formula	symmetry	case	functional	remark	E_f [eV]
monoclinic GeSi7C7Sn	Cm, no. 8	neutral Si-on-C antisite (Si_C) (site 2 of 7), 48-atom supercell, referenced to the pure elements	DFT-PBEsol	-	2.63
rhombohedral Cu3K2CsSb2	R-3m, no. 166	neutral K self-interstitial (K_i), 32-atom supercell, referenced to the pure elements	PBEsol+D3	doubtful: it includes the strain energy of another functional's geometry	-0.07
trigonal ordered Ga0.75Al0.25As0.125Sb0.875	P3m1, no. 156	neutral Ga vacancy defect (Vac_Ga) (site 5 of 6), 48-atom supercell, referenced to the pure elements	SevenNet-l3i5 (machine-learned potential)	-	1.54
tetragonal Au5Ba2As3	P-4m2, no. 115	neutral interstitial Kr (Kr_i), 30-atom supercell, referenced to the pure elements	r2SCAN-L	doubtful: it includes the strain energy of another functional's geometry	3.33
gunningite (H2ZnSO5)	-	neutral H vacancy defect (Vac_H), 36-atom supercell, referenced to the pure elements	DFT-HSE06	-	3.44
monoclinic GaBP2	Pm, no. 6	neutral interstitial Li (Li_i), 24-atom supercell, referenced to the pure elements	DFT-r2SCAN	-	0.96
Hf4S2Se5Te	Pm	neutral Te vacancy, 48-atom cell, from the pure elements	HSE06+D3(BJ)	doubtful: it includes the strain energy of another functional's geometry	3.36
HfVS4	P-3m1	neutral V-on-Hf antisite, 36-atom cell, from the pure elements	r2SCAN+D3(BJ)	doubtful: it includes the strain energy of another functional's geometry	2.73
trigonal Sn3HfS4Se4	P3m1, no. 156	neutral Hf-on-Sn antisite (Hf_Sn) (site 1 of 3), 36-atom supercell, referenced to the pure elements	PET-OMat-S+D3(BJ) (machine-learned potential)	-	-2.78
In2AlAsSb2	Pm	neutral Al-on-As antisite (next to 2 Al and 2 In), 24-atom cell, from the pure elements	BEEF-vdW	doubtful: it includes the strain energy of another functional's geometry	1.99
rhombohedral Bi6TaO12	R-3, no. 148	neutral Bi self-interstitial (Bi_i), 38-atom supercell, referenced to the pure elements	r2SCAN+SOC	doubtful: it includes the strain energy of another functional's geometry	1.53
CsLiMgS2	I-4m2	neutral Li vacancy, 25-atom cell, from the pure elements	optPBE-vdW	doubtful: it includes the strain energy of another functional's geometry	3.48
LiYS2	I41/amd	neutral Y-on-Li antisite, 32-atom cell, from the pure elements	DFT-r2SCAN	doubtful	-0.67
In2AlPSb2	P3m1	neutral Al-on-In antisite (site 4 of 4), 48-atom cell, from the pure elements	DFT-PBEsol	-	-0.40
trigonal ordered HfTa0.5Nb1.5C3	P-3m1, no. 164	neutral C vacancy defect (Vac_C) (next to 3 Hf and 3 Nb), 48-atom supercell, referenced to the pure elements	vdW-DF3-opt2	doubtful: it includes the strain energy of another functional's geometry	1.07
tetragonal Mo7Ti	P4/mmm, no. 123	neutral Ti vacancy defect (Vac_Ti), Mo-rich environment, 32 atoms per supercell	DFT-r2SCAN	-	3.56